Computed values

hexagonal Na5LiSe6 (P-62m) was studied in DFT (LDA), where its average volume per atom equals 23.4 Å3/atom.

tetragonal Sr2TiRuO6 (I4/m) (+1.5% strain applied along the [001] axis) was studied in DFT (PBEsol), where its average volume per atom equals 11.9 Å3/atom.